| crystal | symmetry | functional | volume [Å³/atom] |
|---|---|---|---|
| Ta7Fe | #139 | r²SCAN | 17.0 |